Simulation summary

Q: What does r2SCAN give for Li3Ba4SiP2 (Pm)?
A: The crystal density is 3.41 g/cm³ and the energy of cohesion is 3.20 eV/atom.

Task: estimate the r2SCAN result for MgAl6SiC4O4 (P3m1).
Answer: crystal density 3.05 g/cm³, ΔE vs. competing phases 70 meV per atom and energy of cohesion 5.85 eV/atom